Calculated properties

compound & space group & system & theory & remark & activation energy for P-vacancy-mediated diffusion at equilibrium under Mo-rich conditions, referenced to the most stable site [eV] & Q (V_P mechanism, equilibrium, P-rich, from the most stable site) [eV] \\
\hline
MoP & P-6m2 & In impurity, chemical potentials bounded by the elemental phases or spontaneous vacancy formation, competing compounds not considered & r2SCAN & this method missed its lab check & 3.65 & 5.93 \\